Simulation summary

MACE-MPA-0+D3(BJ) (machine-learned potential) run on orthorhombic LaYAl₂O₆ (No. 44) (remark: without LO-TO splitting) finished: highest Γ-point phonon frequency = 750 1/cm
revPBE+D3 run on hexagonal Rb₃Sb, -3% uniaxial strain along [1-100] (remark: without LO-TO splitting) finished: highest Γ-point phonon frequency = 90 1/cm
DFT-PBEsol run on orthorhombic TiNbSi₂ (No. 71), -3.6% uniaxial strain along [010], other dimensions held (remark: without LO-TO splitting) finished: highest Γ-point phonon frequency = 400 1/cm
WC run on B2AsSb (P-4m2), +2% biaxial strain in the (001) plane (remark: without LO-TO splitting) finished: highest Γ-point phonon frequency = 648 1/cm
PW91 run on tetragonal HgSnS₂ (No. 123) (remark: without LO-TO splitting) finished: highest Γ-point phonon frequency = 195 1/cm
PW91 run on SnSe, ultrathin sheet, on the lattice of GeSe (remark: without LO-TO splitting) finished: highest Γ-point phonon frequency = 189 1/cm
DFT-PBEsol run on cubic Cu (No. 227) (remark: without LO-TO splitting) finished: highest Γ-point phonon frequency = 412 1/cm
Stillinger-Weber (force field) run on zinc-blende CdSe, +1.5% biaxial strain in the (111) plane, other dimensions held (remark: without LO-TO splitting) finished: highest Γ-point phonon frequency = 253 1/cm; vs experimental value: unstrained CdSe (zincblende, F-43m): zone-centre TO phonon = 169 cm⁻¹ (300 K)
PET-OMAD-S (machine-learned potential) run on orthorhombic Ta₅MoN₆ (No. 25) (remark: without LO-TO splitting) finished: highest Γ-point phonon frequency = 591 1/cm
SevenNet-0 (machine-learned potential) run on Sr2TiN2Cl2 (I4/mmm) (remark: without LO-TO splitting) finished: highest Γ-point phonon frequency = 432 1/cm
PBE+D3(BJ) run on tetragonal SnPbO₂ (No. 99), -1.5% biaxial strain in the (001) plane (remark: without LO-TO splitting) finished: highest Γ-point phonon frequency = 454 1/cm
DFT (LDA) run on cubic Ag₃Ga (No. 221) (remark: without LO-TO splitting) finished: highest Γ-point phonon frequency = 179 1/cm
DFT-r2SCAN run on orthorhombic Na₂PtO₂ (No. 71), +1.5% uniaxial strain along [001], other dimensions held (remark: without LO-TO splitting) finished: highest Γ-point phonon frequency = 550 1/cm
MACE-MPA-0 (machine-learned potential) run on trigonal Fe₃PdPtNi (No. 156) (remark: without LO-TO splitting) finished: highest Γ-point phonon frequency = 252 1/cm
SevenNet-l3i5 (machine-learned potential) run on hexagonal Zn₂PF (No. 187) (remark: without LO-TO splitting) finished: highest Γ-point phonon frequency = 329 1/cm
DFT-PBE run on rutile SnO2 (P42/mnm) (remark: without LO-TO splitting) finished: highest Γ-point phonon frequency = 706 1/cm; vs experimental value: highest zone-centre phonon = 782 cm⁻¹ (rutile, single crystal, B2g, Raman active)
DFT-PBE run on monoclinic SnSi₂Ge₃ (No. 9) (remark: without LO-TO splitting) finished: highest Γ-point phonon frequency = 384 1/cm
DFT-PBEsol run on monoclinic ordered AlAs₀.₇₅Sb₀.₂₅ (No. 8), +3% biaxial strain in the (010) plane (remark: without LO-TO splitting) finished: highest Γ-point phonon frequency = 340 1/cm
DFT-PBE run on orthorhombic La₂ScAl₃O₉ (No. 65) (remark: without LO-TO splitting) finished: highest Γ-point phonon frequency = 792 1/cm
DFT-PBE run on rhombohedral ordered SnSe₀.₅Te₀.₅ (No. 166), at 1.5 GPa (remark: without LO-TO splitting) finished: highest Γ-point phonon frequency = 130 1/cm
SevenNet-l3i5 (machine-learned potential) run on cubic LiSi (No. 227) (remark: without LO-TO splitting) finished: highest Γ-point phonon frequency = 364 1/cm
rigid-ion Morse (force field) run on trigonal BaSr₂O₃ (No. 164) (remark: without LO-TO splitting) finished: highest Γ-point phonon frequency = 454 1/cm
PET-OMAD-S+D3(BJ) (machine-learned potential) run on monoclinic GeHf₂N₄ (No. 11) (remark: without LO-TO splitting) finished: highest Γ-point phonon frequency = 890 1/cm
MACE-MPA-0 (machine-learned potential) run on FeMn2Ni (P4/mmm) (remark: without LO-TO splitting) finished: highest Γ-point phonon frequency = 245 1/cm